{"compound": "orthorhombic Fe₃Co₃Pt₂", "space_group": "Pmm2, no. 25", "method": "DFT-r2SCAN", "theoretical electronic band gap [eV]": 0.0}
{"compound": "Zn2OCl2", "space_group": "Fddd", "system": "+1% uniaxial strain along [001]", "method": "DFT-r2SCAN", "theoretical electronic band gap [eV]": 2.9}